ordered MgHf0.5Ti0.5O3 (R3) | r2SCAN+U | shear modulus G 85 GPa | Young's modulus (Y) 219 GPa
La2BeB7(1 0 1) surface (Pmc2_1) | DFT-r2SCAN | surface energy γ 2.06 J/m2